Calculated properties

r²SCAN run on AgSrF5 (C2/c) finished: magnetic moment = 0.00 μB/atom
r²SCAN run on AuPdRhBa6 (P-31c) finished: volume = 44.8 Å³/atom
r2SCAN+rVV10 shifted to the HSE06 gap run on BiBa2I (R-3m) finished: refractive index at 589 nm (across c) = 3.02, refractive index at 589 nm (along c) = 2.98
r²SCAN run on VMn2Ge (Fm-3m) (remark: metallic, and in good metals electrons carry most of the heat) finished: bulk over shear modulus = 2.36, longitudinal sound speed = 4.95 km/s, transverse sound speed = 2.58 km/s, mean sound speed = 2.88 km/s, Debye temperature = 357 K, minimum lattice thermal conductivity = 0.97 W/(m K)